Simulation summary

Task: estimate the r²SCAN result for a Zn atom (bonded to 4 O; 3.75 Å from the defect) at an O vacancy holding one H (charge +1; as H on metal; the missing O was bonded to 2 Ga and 1 Zn; nearest metals Ga at 1.8 Å, Zn at 2.0 Å, Ga at 2.8 Å, In at 2.9 Å and In at 3.4 Å) in amorphous InGaZnO₄ (remark: not checked against measurements; a learned potential made the glass; includes a lasting rearrangement of the glass; without the cell's charged background, about 0.2 eV higher per unit of positive charge; with the core hole its sign may differ).
Answer: initial-state Zn 1s binding-energy shift (relative to its element's mean in the defect-free film) -0.10 eV and initial-state Zn 1s binding-energy shift (relative to the same atom without the defect) -0.04 eV